Calculated properties

Q: What does DFT (PBE) give for Ba1 Ir1 (space group P6₃/mmc)?
A: The density is 8.91 g/cm³, the energy above competing phases is -174 meV/atom, the cohesive energy is 4.83 eV/atom and the states at Fermi level is 0.44 per eV per atom.

Q: What does DFT (r2SCAN) give for perovskite NaSbO3 (space group Pnma)?
A: The density is 5.67 g/cm³, the energy above competing phases is 49 meV/atom and the cohesive energy is 4.17 eV/atom.
In the lab, NaSbO3 (brizziite, R-3) shows a density of 4.95 g/cm³ (calculated from X-ray cell).

Task: estimate the DFT (r2SCAN) result for Ba2 Sc1 Sn2 (space group Cmmm).
Answer: density 5.05 g/cm³, energy above competing phases 68 meV/atom, cohesive energy 3.65 eV/atom and states at Fermi level 0.27 per eV per atom

Q: What does DFT (r2SCAN) give for Mg1 O6 Si1 Sm2 (space group R3̄)?
A: The density is 7.08 g/cm³ and the energy above competing phases is 54 meV/atom.

Q: What does r²SCAN+rVV10 give for antifluorite Li₂S (space group Fm3̄m)?
A: The density is 1.67 g/cm³, the energy above competing phases is -793 meV/atom and the cohesive energy is 3.62 eV/atom.
As measured, it has a density of 1.63 g/cm³ (fluorite, X-ray) and a cohesive energy of 3.59 eV per atom (heats of formation).

Q: What does DFT (PBE) give for Hg5In5As6Se4 (space group P-4m2)?
A: The density is 6.47 g/cm³, the energy above competing phases is 53 meV/atom, the cohesive energy is 2.22 eV/atom and the states at Fermi level is 0.24 per eV per atom.

Q: What does r²SCAN+rVV10 give for Al4 As2 Ge1 I2 (space group I4̄m2)?
A: The density is 3.89 g/cm³, the energy above competing phases is 87 meV/atom and the cohesive energy is 3.52 eV/atom.

Q: What does DFT (r2SCAN) give for SrPtF6 (space group R-3)?
A: The density is 5.26 g/cm³, the energy above competing phases is 27 meV/atom and the cohesive energy is 4.19 eV/atom.

Task: estimate the DFT (r2SCAN) result for As1 O5 Ta1 (space group Pnma).
Answer: density 5.05 g/cm³ and cohesive energy 5.79 eV/atom

Q: What does DFT (r2SCAN) give for In1 Li1 O8 Te2 (space group C2/c)?
A: The density is 6.03 g/cm³, the energy above competing phases is 1 meV/atom and the cohesive energy is 4.00 eV/atom.

Task: estimate the DFT (r2SCAN) result for As4 Cd1 P8 Pb1 Sb2 (space group Pnma).
Answer: density 4.56 g/cm³, energy above competing phases 59 meV/atom and cohesive energy 2.99 eV/atom

Task: estimate the r²SCAN+rVV10 result for K2ZnBr4 (space group P21/m).
Answer: density 3.44 g/cm³, energy above competing phases -17 meV/atom and cohesive energy 2.95 eV/atom

Q: What does r²SCAN+rVV10 give for Rb2PbTe2 (space group Pnma)?
A: The density is 4.83 g/cm³, the energy above competing phases is 53 meV/atom and the cohesive energy is 2.84 eV/atom.

Task: estimate the r²SCAN+rVV10 result for Au2 Te4 W1 (space group I4̄2m).
Answer: density 8.57 g/cm³, energy above competing phases 109 meV/atom and cohesive energy 3.70 eV/atom

Task: estimate the DFT (r2SCAN) result for As1 F6 K1 (space group R3̄).
Answer: density 3.43 g/cm³, energy above competing phases -243 meV/atom and cohesive energy 3.77 eV/atom

Task: estimate the DFT (PBE) result for Ca1 Ir2 Lu1 (space group Fm3̄m).
Answer: density 12.95 g/cm³, energy above competing phases 160 meV/atom, cohesive energy 5.67 eV/atom and states at Fermi level 0.41 per eV per atom